Computed values

* bare cubic TaN(100), distorted, surface Ta atom (bonded to H and 5 N, and to B of the adsorbate; 0.6 Å below the adsorbate-free surface's top heavy atom; one of 2 alike) beside reacted B2H6 (rearranged), coverage 0.65 per nm²: r2SCAN ΔSCF on r2SCAN+rVV10 geometries (remark: its lab check passed, but had no case like this; the thin slab distorts; the surface is metastable, as it has a lower form; the slab is probably too thin, so it may be 0.4 eV off; its calibration, in a metal, may not carry over; other products may be lower) Ta 4f7/2 XPS peak position on a Fermi-referenced binding-energy scale calibrated with one measured line 23.77 eV